r2SCAN meta-GGA gives SrHgBi intermetallic in P3m1 (spin-paired calculation) a density of 8.36 g/cm^3, an energy of cohesion of 2.14 eV per atom and a total DOS at the Fermi energy of 0.466 per eV per atom.
r2SCAN meta-GGA predicts that V$_4$MoO$_{13}$ (vanadium molybdenum oxide) in P1 (spin-paired calculation) has a density of 3.60 g/cm^3 and an energy of cohesion of 5.77 eV per atom.
DFT (PBEsol) gives Pt$_4$Al$_5$Si$_3$ (platinum aluminum silicide) in P-42m a density of 8.41 g/cm^3 and a total DOS at the Fermi energy of 0.35 per eV per atom.
r2SCAN meta-GGA gives Hf2MoGe2 in P4/mbm a density of 11.47 g/cm^3, an energy of cohesion of 5.92 eV per atom and a total DOS at the Fermi energy of 0.26 per eV per atom.